Simulation summary

r2SCAN+rVV10 gives TlMgNpBr6 [P-31c] a m_h* (ab plane) of 18 m0.
r2SCAN+rVV10 predicts that Bi₂OS₂ [P4/nmm] has a m_h* (ab plane) of 0.14 m0 and a hole effective mass along the c axis of 16 m0.
r2SCAN predicts that WCeO₅ [C2/c] has a hole effective mass perpendicular to the bc plane of 1.4 m0, a hole effective mass along [010] of 3.1 m0 and a hole effective mass along the c axis of 3.9 m0.
r2SCAN+rVV10 predicts that ordered W₀.₇₅Mo₀.₂₅Se₂ [P6̄m2] has a m_h* (ab plane) of 0.80 m0 and a hole effective mass along the c axis of 3.0 m0.
r2SCAN gives Na2ThPuN4 [P2/m] a hole effective mass along [010] of 0.48 m0 and a m*_h,a of 8.3 m0.
r2SCAN predicts that BeLiKCl₄ [P2₁/m] has a hole effective mass along [010] of 0.79 m0 and a m*_h,a of 15 m0.
r2SCAN+rVV10 gives C₁₈H₁₆N₂O₆ [P1̄] a hole effective mass m_h* at 28° to the [011] axis of 1.2 m0 and a hole effective mass m_h* at 4° to the [011̄] axis of 2.8 m0.
r2SCAN+rVV10 predicts that TlPdBr3 [C2/c] has a hole effective mass m_h* at 4° to the [101] axis of 0.45 m0, a hole effective mass m_h* at 4° to the [101̄] axis of 2.3 m0 and a hole effective mass along [010] of 24 m0.